DFT results

K3Hg2In3O8 [P-1] / DFT-r2SCAN / magnetic moment 0.0 μB/atom
AcPd2Bi [Fm-3m] / DFT-r2SCAN / width of the middle 80% of the filled Pd d states 2.24 eV
Co3PdPtCu [C2] / DFT-r2SCAN / volume 13 Å³/atom
Ti3O [P-31m] / DFT-r2SCAN / magnetic moment 0.0 μB/atom
BiCu2BS4 [I-42m] / DFT-r2SCAN / formation energy -0.3 eV/atom
Al3SbSe4 [Pnma] / r2SCAN+rVV10 / formation energy -0.8 eV/atom
La3CNCl2 [P2/m] / a learned potential, on a structure that the potential relaxed and DFT didn't / volume by a learned potential, on a structure that it relaxed and DFT didn't 23.46 Å³ per atom / formation energy by a learned potential, on a structure that it relaxed and DFT didn't -1.557 eV per atom / energy above rivals by a learned potential, on a structure that it relaxed and DFT didn't 142 meV per atom
Na2Au [Pnma] / DFT-r2SCAN / magnetic moment 0.0 μB/atom
orthorhombic perovskite ScVO3 / r2SCAN+rVV10 / density 4.70 g/cm³ / energy above competing phases 31 meV/atom / cohesive energy 6.82 eV/atom
SrCuInS3 [Cmcm] / r2SCAN+rVV10 / magnetic moment 0.0 μB/atom
antiperovskite Ni3InN / DFT-r2SCAN / volume 11 Å³/atom
NbSiSeBr7 [C2] / r2SCAN+rVV10 / formation energy -0.9 eV/atom
YNi2B2 [C2/c] / DFT-r2SCAN / density 6.30 g/cm³ / energy above competing phases -39 meV/atom / cohesive energy 5.76 eV/atom / states at Fermi level 0.44 per eV per atom
Na6BiAs [P4/nmm] / r2SCAN+rVV10 / formation energy -0.5 eV/atom
Ca2FeNbO6 [R3] / r2SCAN+U / density 4.27 g/cm³ / energy above competing phases 54 meV/atom
C4H10O3Se3 [P1] / r2SCAN+D3 / magnetic moment 0.0 μB/atom
Y2Pt3Cu14 [R3m] / DFT-r2SCAN / theoretical band gap 0.0 eV
Ni3As5Te [Pmn2_1] / DFT-r2SCAN / magnetic moment 0.0 μB/atom
Th2Zn17-type Y2Co17 / DFT-r2SCAN / formation energy -0.1 eV/atom
MgS2O6 [P21/c] / DFT-HSE06 / theoretical band gap 7.4 eV
NaPdZr2F11 [C2/m] / DFT-PBE / theoretical least direct gap 1.53 eV
Na2WReO6 [Fm-3m] / DFT-r2SCAN / largest atomic moment 0.81 μB / magnetisation 0.00 T / size of the spin polarisation at Fermi level 0.0 % / lead of parallel spins over the best other order -135 meV per magnetic atom
PrAu5Zn [P42/mmc] / DFT-r2SCAN / formation energy -0.5 eV/atom
LuHfHO3 [P-1] / DFT-HSE06 / theoretical least direct gap 5.18 eV